DFT results

La$_2$Pd$_2$O$_5$ (P4$_2$/m, no. 84), substitutional chlorine impurity at the oxygen site (Cl$_{O}$), 8k position, fractional coordinates 0.2, 0.59, 0.24, growth optimized for forming this defect
functional: r2SCAN with HSE06 band edges
formation energy with Fermi level in mid gap: 2.43 eV

YbZn$_2$As$_2$ (11$\bar{2}$1) surface (P$\bar{3}$m1, no. 164), Zn-terminated, with As beneath
functional: DFT-r2SCAN
tensile surface stress averaged over directions: 2.1 N/m

Ba4Mo3O10 (I4/mmm), (001) surface, ending in O over Ba
functional: DFT-r2SCAN
moment within spheres of topmost atoms (Mo): 0.89 μB

Cu$_3$NbSe$_2$S$_2$ (Cmm2, no. 35), selenium vacancy (V$_{Se}$), defect formation energy minimized over growth conditions
functional: r2SCAN with HSE06 band edges
formation energy with Fermi level in mid gap: 3.24 eV

Ca$_4$Pd$_4$Si$_3$ (100) surface (C2/c, no. 15), CaSi-terminated, with Pd beneath and, on the other side, Ca-terminated, with Pd beneath
functional: DFT-r2SCAN
mean surface energy: 0.91 J/m²
mean tensile surface stress averaged over directions: 1.0 N/m

CaSnO$_2$S (100) surface (P4mm, no. 99), SnOS-terminated, with CaO beneath, from the bulk band edges
functional: DFT-r2SCAN
electron affinity: 5.68 eV

AgBiCr$_4$O$_{14}$ (100) surface (I4, no. 79), O-terminated, with O, a half-occupied layer of O and Cr beneath
functional: DFT-r2SCAN
filled surface states above valence top: 0.35 eV
empty surface states below conduction bottom: 0.10 eV
tensile surface stress averaged over directions: 0.9 N/m

Pb6B10O21 (P-1), interstitial Pb
functional: r2SCAN with HSE06 band edges
zero phonon line (hole capture at charge +1): 2.39 eV
relaxation energy (hole capture at charge +1): 1.15 eV
mean phonon energy (hole capture at charge +1): 33 meV
classical barrier to nonradiative capture (hole capture at charge +1): 0.33 eV
emission peak if radiative (hole capture at charge +1): 1.23 eV
emission width at 300 K (hole capture at charge +1): 0.61 eV

AgCd$_2$AlTe$_4$ (I$\bar{4}$2m, no. 121), substitutional magnesium impurity at the aluminum site (Mg$_{Al}$), defect formation energy minimized over growth conditions
functional: r2SCAN+rVV10 with HSE06 band edges
formation energy with Fermi level at valence band top (charge 0): 1.07 eV
formation energy with Fermi level at valence band top (charge -1): 1.14 eV

β-thorium(IV) chloride, substitutional niobium impurity at the thorium site (Nb$_{Th}$)
functional: r2SCAN+rVV10 with HSE06 band edges
remark: further charges may be stable
unpaired electrons (charge +1): 0.00
unpaired electrons (charge 0): 1
unpaired electrons (charge -1): 2
unpaired electrons (charge -2): 3

Y4Hf3O12 (P-1), O vacancy, site 2i at 0.33 0.42 0.53
functional: DFT-HSE06
remark: further charges may be stable
transition level above valence band (+2/+1): 3.91 eV
transition level below conduction band (+2/+1): 2.21 eV
transition level above valence band (+1/0): 4.22 eV
transition level below conduction band (+1/0): 1.89 eV

Cu2MgSiSeS3 (Cm), Al on Mg's site, in the growth that favours it most
functional: r2SCAN with HSE06 band edges
formation energy with Fermi level at valence band top (charge +1): -0.06 eV
formation energy with Fermi level at valence band top (charge 0): 2.16 eV
formation energy with Fermi level at valence band top (charge -1): 4.60 eV

P$_2$TeS$_8$ (C2/m, no. 12)
functional: r2SCAN+rVV10
formation energy: -0.06 eV/atom

Ag2Mg2SeO6 (C2/m), (010) surface, ending in AgMg over 2 O, from the bulk band edges
functional: DFT-HSE06
electron affinity: 2.58 eV

K$_2$Ca$_6$Si$_4$O$_{15}$ (P2/c, no. 13), potassium vacancy (V$_{K}$), defect formation energy minimized over growth conditions
functional: r2SCAN with HSE06 band edges
remark: further charges may be stable
formation energy with Fermi level at valence band top (charge 0): 1.78 eV
formation energy with Fermi level at valence band top (charge -1): 3.29 eV

lithium tantalate (Pnma, no. 62), substitutional titanium impurity at the tantalum site (Ti$_{Ta}$)
functional: r2SCAN with HSE06 band edges
transition level above valence band (+1/0): 0.70 eV
transition level below conduction band (+1/0): 3.54 eV
transition level above valence band (0/-1): 0.86 eV
transition level below conduction band (0/-1): 3.38 eV